Simulation summary

crystal & space group & method & remark & net spin moment [μB/atom] \\
\hline
orthorhombic PdBr$_2$F & Immm & optB86b-vdW & - & 0.00 \\
rhombohedral YScAl$_2$C$_2$O$_2$ & R-3m & DFT-r2SCAN & - & 0.00 \\
monoclinic VAsP & C2/m & DFT-r2SCAN & - & 0.00 \\
HoSI & Pmmn & vdW-DF-cx & 4f moments left out & 0.00 \\
alpha-Bi$_2$Ti$_4$O$_{11}$ & - & DFT-r2SCAN & - & 0.00 \\
monoclinic Mg(ClO$_2$)$_2$ & C2/m & r2SCAN+rVV10 & - & 0.00 \\
orthorhombic NaLaRhH$_6$ & Pmmm & r2SCAN+rVV10 & - & 0.00 \\
CsCdSb & P63/mmc & DFT-r2SCAN & - & 0.00 \\